Simulation summary

r2SCAN+rVV10 gives C14H14Cl2FeN3O3 (P-1, #2) an electron effective mass at 13° from [1−10] of 37 m0. r²SCAN predicts that PuAgLiO4 (Imma, #74) has an electron m* (∥ b) of 3.1 m0. r2SCAN+U+rVV10 predicts that CoZnCl4 (C2221, #20) has an electron m* (∥ a) of 6.5 m0, an electron m* (∥ b) of 7.6 m0 and a conduction-band effective mass along c of 15 m0. r²SCAN predicts that HgFrF4 (C2/c, #15) has an electron m* (∥ b) of 3.6 m0 and a conduction-band effective mass along c of 3.6 m0. r2SCAN+rVV10 predicts that C13H14O3 (P-1, #2) has an electron effective mass at 8° from [1−10] of 2.0 m0, a me* at 12° from the ab-plane normal of 5.3 m0 and an electron effective mass at 12° from [110] of 13 m0. r²SCAN predicts that YTbSi2O7 (C2, #5) has an effective mass of electrons at an angle of 24° to the crystallographic c axis of 0.51 m0, an electron effective mass at 2° from [101] of 0.56 m0 and an electron m* (∥ b) of 0.60 m0. r2SCAN+rVV10 gives AgK2Sb (Cmcm, #63) a conduction-band effective mass along c of 0.20 m0, an electron m* (∥ a) of 0.74 m0 and an electron m* (∥ b) of 0.97 m0. r²SCAN gives barium yttrium tantalate (Ba2YTaO6) (I4/m, #87) a me* (∥ ab) of 0.90 m0 and a conduction-band effective mass along c of 0.50 m0.